1. Ga2AlP3 in Cmc21, orthorhombic, Cmc21 order with 56% unlike pairs: RPBE (remark: doubtful: it includes the strain energy of another functional's geometry) energy relative to the Cmc21 ordering with 44% unlike pairs 0.558 meV/atom